Computed values

- Cl substituting for Ni at the coincidence interface of Si-terminated NiSi2(111) with O-terminated α-quartz SiO2(0001), one solute atom per 0.88 nm², matched at 7:4 surface cells, rotated by 19.1°, SiO2 strained by 2.4% and 2.4%: GGA-PBEsol (remark: not checked against measurements; an idealized interface, with no sites tried inside the SiO2; the partner has distorted; the solute relaxes over 1 Å off that site) segregation energy from a substitutional site in bulk NiSi2 (negative if bound) (most stable site) -5.18 eV
- Mn substituting for Ni at the symmetric Σ3 [1-10] tilt grain boundary with (111) boundary plane in fluorite NiSi2, one solute atom per 0.88 nm²: r²SCAN (remark: not checked against measurements) segregation energy from a substitutional site in bulk NiSi2 (negative if bound) (most stable site) 1.52 eV
- Al substituting for Ni at the Si-terminated NiSi2(111)/Ti-terminated TiN(111) coincidence interface, substituting on the most compressed Ni site, one solute atom per 0.88 nm², matched at 7:12 surface cells, rotated by 10.9°, TiN strained by -2.8% and -2.8%: r²SCAN (remark: not checked against measurements; an idealized interface, with no sites tried inside the TiN; the solute relaxes over 1 Å off that site) segregation energy from a substitutional site in bulk NiSi2 (negative if bound) -0.26 eV